First-principles data

## Ga₂Li₂La₃ (space group C2/m)
r²SCAN results
mean distance from the Li site to its 3 nearest neighbours: 2.880 Å